Simulation summary

| crystal | symmetry | system | functional | VBM depth below vacuum [eV] |
|---|---|---|---|---|
| β-LaSc3(BO3)4 | R32 | (11-23) surface, ending in O over 2 O and B, from the bulk band edges | HSE06 | 7.30 |